Computed values

Q: What does DFT-HSE06 give for MgCd3Hg2Te6 (P3m1)?
A: The cell volume per atom is 35 Å3/atom.

Task: estimate the DFT-PBEsol result for IrRh (R-3m) (remark: without LO-TO splitting).
Answer: highest Γ-point phonon frequency 228 1/cm

Task: estimate the DFT-r2SCAN result for Sr4SbBiO (I4mm).
Answer: a-axis length 4.987 Å, c-axis lattice parameter 17.66 Å, density 5.272 g cm⁻³ and average distance from each atom to its closest neighbor 2.883 Å

Q: What does r2SCAN+D3(BJ)-ATM give for TaNb3Mo3Pt (Pmmm)?
A: The ΔHf is -0.3 eV/atom.

Q: What does DFT-r2SCAN give for BaAu3 (R-3m)?
A: The ρλ figure of merit for c-axis transport is 86.43 10⁻¹⁶ Ω m².

Task: estimate the DFT-HSE06 result for Ti3C2Ta (P63/mmc).
Answer: bulk modulus K 195 GPa

Task: estimate the r2SCAN+SOC result for Sc2Cu3Zn (P-3m1).
Answer: ΔHf -0.2 eV/atom

Task: estimate the DFT-PBEsol result for Mg2SeTe (P3m1) (remark: without LO-TO splitting).
Answer: highest Γ-point phonon frequency 292 1/cm

Task: estimate the r2SCAN+D3(BJ)-ATM result for Sc2CuO4 (P4/ncc) (remark: not the ground state).
Answer: max. atomic spin moment ms 0.601 μB

Task: estimate the DFT-r2SCAN result for LaIn2Al (P4/mmm).
Answer: electronic density of states near the Fermi level (within about 0.2 eV) 0.487 states/eV per atom, Drude plasma energy ħω_p averaged over directions 5.898 eV, in-plane Drude plasma frequency 6.046 eV, intraband plasma frequency ωp (E ∥ c) 5.591 eV, orientationally averaged ρλ figure of merit 12.08 10⁻¹⁶ Ω m² and in-plane ρ0 × λ (⊥ c) 11.40 10⁻¹⁶ Ω m²

Task: estimate the PBEsol+DMFT result for 2H-copper aluminum dioxide (under 4 GPa pressure).
Answer: long-time d-shell moment in the paramagnet (maximum over sites) 0.000 μB and largest instantaneous d-shell moment m_inst 0.368 μB

Q: What does DFT-r2SCAN give for ordered Cd0.75Hg0.25SbAs (R3m)?
A: The cell volume per atom is 26 Å3/atom.

Task: estimate the PBEsol+D3(BJ) result for SrLiAs (P63/mmc).
Answer: harmonic mean of the directional hole effective masses 0.190 m₀, G_Hill 40.60 GPa, E_Hill 94.95 GPa, C11 112.6 GPa and C12 18.72 GPa

Task: estimate the DFT-r2SCAN result for La4Rh4AgAu (C2/m).
Answer: electronic density of states near the Fermi level (within about 0.4 eV) 0.584 states/eV per atom, G_Hill 16.61 GPa, E_Hill 46.72 GPa, Γ-point frequency of the computational cell's topmost phonon branch 166.8 1/cm, E_mix (ref. La2Rh2Au and La2Rh2Ag, both Cmmm) 0.286 meV per atom and Poisson's ratio (Voigt–Reuss–Hill average) 0.406

Task: estimate the r2SCAN+SOC result for SrRh2B2N (I4/mmm) (under 5 GPa pressure).
Answer: electronic density of states near the Fermi level (within about 0.2 eV) 0.225 states/eV per atom

Q: What does MACE-MPA-0 (machine-learned potential) give for CsAg2Cl2I (P21/m)?
A: The ΔHf is -1.0 eV/atom.

Task: estimate the r2SCAN+D3(BJ)-ATM result for Hg3CdSe4 (R3m).
Answer: cell volume per atom 29 Å3/atom

Task: estimate the DFT-PBEsol result for InGaSb2 (P-4m2) (+1.8% shear strain between [110] and [001]) (remark: without LO-TO splitting).
Answer: highest Γ-point phonon frequency 206 1/cm

Task: estimate the r2SCAN+D4 result for Cu6MgAl (P-6m2) (on the lattice of Cu6ZnAl).
Answer: theoretical energy gap 0.0 eV

Q: What does HSE06+D3(BJ) give for Ag2TeI6 (R-3)?
A: The C33 is 28.99 GPa, the C44 is 9.08 GPa and the Poisson's ratio (Voigt–Reuss–Hill average) is 0.304.

Task: estimate the PET-OMat-S+D3(BJ) (machine-learned potential) result for trirutile MgBi2O6 ([001] axis strained by +3%, remaining dimensions unchanged).
Answer: frequency of the lowest Γ-point optical mode (negative values denote imaginary frequencies) -46.28 1/cm

Q: What does DFT-PBEsol give for ordered W0.5Mo0.5C (P-6)?
A: The cell volume per atom is 11 Å3/atom.

Q: What does BLYP give for FeAuF6 (R-3)?
A: The max. atomic spin moment ms is 3.763 μB.

Task: estimate the DFT (LDA) result for ordered Hg0.25Zn0.75S (Cm) (under 1 GPa pressure).
Answer: cell volume per atom 20 Å3/atom

Q: What does r2SCAN+SOC give for Mg4RhZn (P4/mmm)?
A: The cell volume per atom is 18 Å3/atom.

Q: What does DFT (LDA) give for HfGaAl2 (I4/mmm)?
A: The ΔHf is -0.5 eV/atom.

Q: What does DFT-r2SCAN give for FrK3I4 (Cmmm)?
A: The CBM effective mass is 0.34 m₀.

Q: What does DFT-r2SCAN give for Ga7As2Sb5 (R3m)?
A: The density is 5.455 g cm⁻³, the average distance from each atom to its closest neighbor is 2.566 Å, the a-axis length is 4.250 Å, the c-axis lattice parameter is 72.77 Å and the mean bond length between the Ga site and its 4 nearest neighbours is 2.602 Å.

Q: What does WC+SOC give for SrPd5 (P6/mmm)?
A: The theoretical energy gap is 0.0 eV.

Task: estimate the AM05 result for CaMgAu2 (P4/mmm).
Answer: electronic density of states near the Fermi level (within about 0.2 eV) 0.398 states/eV per atom and average band velocity magnitude at EF 8.136 10⁵ m/s

Q: What does DFT-PBEsol give for Sr3Cr2O6 (I4/mmm)?
A: The ΔHf is -2.5 eV/atom.

Q: What does DFT-PBEsol give for WPd2 (Immm)?
A: The cell volume per atom is 15 Å3/atom.